DFT results

crystal, system, method, remark, triplet–singlet energy difference (positive when the singlet is lower) [eV]
M-phase (P21/c) HfO2 (110) film with 8 layers of metal ions and vacuum on both sides, "adsorbate: O as peroxide, atoms added per face per cell: 1, cell area: 38 Å²", r²SCAN+rVV10, not checked against measurements; rough, 3.5
a free-standing (110) film of 8 cation layers cut from polar orthorhombic (Pca21) Hf0.5Zr0.5O2, "polar axis c, Hf and Zr in alternate planes, at +1.5% biaxial strain, bare", r²SCAN+rVV10, not checked against measurements; rough, 4.6
"slab model of the tetragonal ZrO2 (001) surface (P42/nmc, free-standing, 6 cation layers)", "top and bottom surfaces each with 1 additional O bonded as peroxide per 26 Å² in-plane cell, indices in the 3.6 × 3.6 × 5.2 Å basis", r²SCAN+rVV10, not checked against measurements; rough, 3.9